[r2SCAN on HSE06 geometries] zinc-blende GaP (F-43m, no. 216), complex formed by substitutional Zn on the Ga site and H at an interstitial site, charge -1, spin 1/2, about Cs symmetry, nucleus: P with 4 Ga at 2.36 to 2.38 Å, 2.38 Å from the atom with the most spin (remark: this charge is never the stable one; the isotropic part lacks core polarization): A_iso(³¹P) = 128 MHz, ³¹P dipolar HFC A_dip (A∥ = A_iso + 2A_dip) = 13.9 MHz
[hybrid DFT (HSE06)] zinc-blende InP, complex formed by substitutional O on the P site and substitutional O on the P site, charge +1, spin 1/2, about Cs symmetry, nucleus: P with 4 In at 2.56 to 2.57 Å, 6.65 Å from the atom with the most spin, mean of 2 alike (remark: this charge is never the stable one; the isotropic part lacks core polarization): A_iso(³¹P) = 13.8 MHz, ³¹P dipolar HFC A_dip (A∥ = A_iso + 2A_dip) = 3.74 MHz